## the reaction CHCHCHCHCHO* → CHCHCHCHCO* + H* on Rh(111)
r²SCAN+rVV10//rev-vdW-DF2 results
remark: not checked against measurements; the slab's lower magnetic state isn't used
energy of reaction with all species adsorbed separately: -0.47 eV